First-principles data

Hg(Zn) in tetragonal MnZnGa2 [P4/mmm, No. 123] (sublattice concentration 1/8) was studied in mBEEF (remark: doubtful: it includes the strain energy of another functional's geometry), where its substitutional energy equals 0.8 eV.

Lu(Pt) in PtCoO2 delafossite (sublattice concentration 1/7) was studied in LDA (remark: doubtful: it includes the strain energy of another functional's geometry), where its substitutional energy equals -3.8 eV.

Within AM05, Zn(Al) in tetragonal Ir3RhAl4 [I4/mmm, No. 139] (sublattice concentration 1/16) (remark: doubtful: it includes the strain energy of another functional's geometry) is found to have a substitutional energy of 0.9 eV.

Within HSE06, Sn substituting for Si (site 2 of 2) in Ge4Si [Cm] (1 in 6) is found to have a substitutional energy of 0.2 eV.

Hg(Al) in D019 Ti3Al (sublattice concentration 1/12) was studied in PBEsol, where its substitutional energy equals 0.8 eV.

Within r2SCAN+D3(BJ), Sn(Ti) in monoclinic ZrTiTe4 [P2/m, No. 10] (sublattice concentration 1/4) is found to have a substitutional energy of 2.4 eV.

Within HSE06, Ca(La) (next to 12 La) in cubic La7Zr [Fm-3m, No. 225] (sublattice concentration 1/28) (remark: doubtful) is found to have a substitutional energy of 0.4 eV.

Within mBEEF, As(Al) in Cu2Sb-type MnAlGe [P4/nmm, No. 129] (sublattice concentration 1/8) (remark: doubtful: it includes the strain energy of another functional's geometry) is found to have a substitutional energy of 1.3 eV.

Pt(Pd) (8-fold site) in tetragonal MgY2Pd3Al4 [P-4m2, No. 115] (sublattice concentration 1/12) was studied in r2SCAN+SOC (remark: doubtful: it includes the strain energy of another functional's geometry), where its substitutional energy equals -0.7 eV.

Se substituting for N (6-fold site) in CaTiN2 [Pmmn] (1 in 16) was studied in r2SCAN, where its substitutional energy equals 0.6 eV.

Si(S) in zincblende CdS [F-43m, No. 216] (sublattice concentration 1/16) was studied in LDA (remark: doubtful: it includes the strain energy of another functional's geometry), where its substitutional energy equals 4.5 eV.

Within N12, Hf(V) in orthorhombic Mg3V2O8 [Cmce, No. 64] (sublattice concentration 1/4) is found to have a substitutional energy of -0.1 eV.

Within r2SCAN, P substituting for Ge (site 5 of 5) in Sn6CGe5 [P1] (1 in 10) is found to have a substitutional energy of 0.0 eV.

Se(Te) (site 1 of 2) in rhombohedral InSbTe2 [R3m, No. 160] (sublattice concentration 1/14) was studied in MS1, where its substitutional energy equals -0.1 eV.

Within LDA, Sb substituting for S in Cu3AsS4 [P-43m] (1 in 16) (remark: doubtful: it includes the strain energy of another functional's geometry) is found to have a substitutional energy of 1.5 eV.

Within PBEsol, Cu(Co) in tetragonal IrCoGa2 [P4/mmm, No. 123] (sublattice concentration 1/8) is found to have a substitutional energy of 0.7 eV.